{"formula": "Hf(NEtMe)4 adsorbed on Ru(0001), with a full layer of H in fcc hollows", "case": "coverage 0.63 × 10¹⁴ cm⁻², molecular state", "xc": "r2SCAN+rVV10", "remark": "at best metastable, as a reacted form is lower in r2SCAN+rVV10", "min. nonbonded d(H···Ru), H in adsorbate, Ru in surface [Å]": 2.75, "largest change in Hf–N bond distance upon adsorption [Å]": 0.040}